Relaxed structures from a DFT study of the gas-phase ligand exchange In(C2H5)2Cl + Zn(C2H5)2 → In(C2H5)3 + Zn(C2H5)Cl

They can include metastable forms and fragments. Learned potentials proposed many of the starting structures.

A free molecule (4 C, 1 Cl, 10 H and 1 In atoms, singlet), relaxed in ωB97X-D3(BJ):
16
pbc="F F F"
In -0.096 -0.061 0.018
C -1.213 1.718 0.403
H -0.998 2.437 -0.405
H -2.28 1.458 0.295
C -0.933 2.325 1.781
H -1.143 1.608 2.589
H -1.545 3.225 1.958
H 0.124 2.615 1.889
C 0.354 -1.406 -1.578
H 0.611 -0.807 -2.468
H -0.584 -1.929 -1.832
C 1.463 -2.404 -1.235
H 1.21 -3 -0.345
H 2.413 -1.894 -1.009
H 1.65 -3.102 -2.068
Cl 0.968 -0.783 2.004

A free molecule (6 C, 15 H and 1 In atoms, singlet), relaxed in ωB97X-D3(BJ):
22
pbc="F F F"
In -0.011 0.01 -0.023
C 1.907 -0.095 -1.013
H 2.428 -1 -0.656
H 1.722 -0.276 -2.087
C 2.781 1.148 -0.819
H 3.001 1.328 0.247
H 3.751 1.069 -1.34
H 2.284 2.058 -1.194
C -0.581 1.803 1.04
H -0.549 2.645 0.326
H 0.207 2.025 1.781
C -1.953 1.721 1.717
H -2.756 1.526 0.987
H -1.994 0.902 2.455
H -2.219 2.651 2.25
C -1.36 -1.676 -0.1
H -2.298 -1.336 -0.574
H -1.641 -1.937 0.935
C -0.798 -2.897 -0.834
H -0.535 -2.659 -1.879
H 0.124 -3.27 -0.357
H -1.511 -3.74 -0.863

An intermediate (8 C, 1 Cl, 20 H, 1 In and 1 Zn atoms, singlet), relaxed in ωB97X-D3(BJ):
31
pbc="F F F"
In -1.646 0.163 -0.33
C -3.118 1.623 0.18
H -3.313 2.255 -0.703
H -4.062 1.095 0.396
C -2.69 2.473 1.379
H -2.511 1.85 2.27
H -3.453 3.224 1.647
H -1.754 3.023 1.178
C -1.237 -1.441 -1.688
H -1.191 -1.041 -2.714
H -2.097 -2.129 -1.663
C 0.053 -2.184 -1.332
H 0.007 -2.613 -0.318
H 0.935 -1.519 -1.369
H 0.262 -3.014 -2.027
Cl -1.033 -0.858 1.911
Zn 0.925 -0.037 0.843
C 2.67 -0.767 1.383
H 3.034 -0.184 2.249
H 3.412 -0.597 0.582
C 2.614 -2.257 1.747
H 1.881 -2.453 2.546
H 2.314 -2.876 0.884
H 3.589 -2.644 2.095
C 0.409 1.514 -0.488
H 0.992 2.147 0.212
H -0.446 2.187 -0.688
C 1.205 1.31 -1.787
H 2.15 0.773 -1.603
H 1.46 2.265 -2.275
H 0.638 0.71 -2.518

An intermediate (8 C, 1 Cl, 20 H, 1 In and 1 Zn atoms, singlet), relaxed in ωB97X-D3(BJ):
31
pbc="F F F"
In -1.026 -0.836 0.269
C -0.942 -1.159 -1.854
H -1.802 -1.784 -2.144
H -0.04 -1.762 -2.048
C -0.917 0.13 -2.683
H -1.799 0.763 -2.491
H -0.896 -0.08 -3.766
H -0.028 0.747 -2.465
C -2.313 -1.174 1.94
H -2.73 -0.197 2.237
H -3.167 -1.783 1.6
C -1.608 -1.847 3.122
H -0.758 -1.249 3.486
H -2.296 -2 3.972
H -1.199 -2.831 2.845
Cl 1.305 -1.445 1.022
Zn 1.257 0.674 -0.156
C 2.818 1.037 -1.29
H 3.674 1.293 -0.641
H 2.638 1.928 -1.918
C 3.174 -0.171 -2.169
H 3.365 -1.071 -1.56
H 2.357 -0.427 -2.866
H 4.075 0.005 -2.784
C -0.494 1.566 0.574
H -1.581 1.485 0.378
H -0.242 2.446 -0.047
C -0.26 1.877 2.061
H -0.527 1.021 2.701
H -0.841 2.748 2.408
H 0.802 2.096 2.268
